Calculated properties

compound, symmetry, system, functional, remark, ω_max(Γ) [cm^-1]
monoclinic C2H8IN, "C2/m, No. 12", pressurized to 3 GPa, r2SCAN+D3(BJ), without LO-TO splitting, 3173
rhombohedral ordered ZnGa1.5Al0.5O4, "R-3m, No. 166", -, MACE-MPA-0+D3(BJ) (machine-learned potential), without LO-TO splitting, 679